[PBEsol at r2SCAN's lattice] cubic BAs (space group F-43m), H(i)-As(B) complex, charge state +1, C_3v symmetry (remark: the cell may be too small): bond length H-As (at the defect, 64-site cell, one k-point) = 1.570 Å